* MoSi2(10-11) surface reaction SiBr2I2* → SiBrI2* + Br* (hexagonal crystal structure, Si-terminated slab): RPBE//rev-vdW-DF2 (remark: not checked against measurements; the surface itself rearranges) reaction energy (each species adsorbed separately) -0.66 eV
* otherwise clean 2×1-reconstructed Ge(001) with the first atom's dimer partner replaced by one P atom, reaction H* + H* → H2(g) (recombinative desorption) at neighbouring atoms of two dimers in one row (Ge-H and Ge-H), lateral cell area of 2.56 nm²: r2SCAN+rVV10 (remark: not checked against measurements) reaction energy (to the separated products) 1.39 eV, reaction energy (to the adsorbed products, before desorption) 1.38 eV, desorption energy of the gaseous product 0.01 eV
* reaction ring-C6* → chain-C6* on Al/Sc-terminated Al3Sc(111), chain-C6: a chain of bare carbon atoms, ring-C6: a ring of bare carbon atoms: rev-vdW-DF2 (remark: not checked against measurements) reaction energy (each species adsorbed separately) 0.76 eV
* CH3CCH2* decomposition to CH2CCH2* + H* over Mo/N-terminated β-Mo2N(001): r2SCAN+rVV10//rev-vdW-DF2 (remark: not checked against measurements) reaction energy (each species adsorbed separately) -0.42 eV
* CH2C(CH2)NCCHN* → CH2C(CH2)NC* + HCN* on Ni-terminated δ-Ni2Si(100) (b < a < c): rev-vdW-DF2 (remark: not checked against measurements) reaction energy (each species adsorbed separately) 0.23 eV
* (101)-oriented α-cristobalite SiO2 with surface Si–H species at an areal density of 4.9 nm⁻², reaction Si-H* + Ru(tmm)(CO)3 → Si-Ru(CO)3(tmm·H)* (Ru(tmm)(CO)3 = tricarbonyl(trimethylenemethane)ruthenium), slab cell with a surface area of 1.63 nm²: optB88-vdW//r2SCAN+rVV10 (remark: not checked against measurements) reaction energy (from the separated reactants to the adsorbed products) -0.52 eV
* reaction Ni(CH2CHCH2)(Cp)* + H* → Ni(CH2CHCH2)* + CpH* on Ni(111): rev-vdW-DF2 (remark: this method puts whole depositions too far uphill) reaction energy (each species adsorbed separately) -0.85 eV
* reaction CuCl* + Zn* → ZnCl* + Cu* on Cu(111): RPBE//rev-vdW-DF2 (remark: this method puts whole depositions too far uphill) reaction energy (each species adsorbed separately) -0.47 eV